Q: What does LDA give for a Bi-on-Cd substitution (BiCd) in wurtzite-stannite Cu2CdSnS4 (1 in 4) (remark: doubtful: it includes the strain energy of another functional's geometry)?
A: The substitution energy E_sub is 2.1 eV.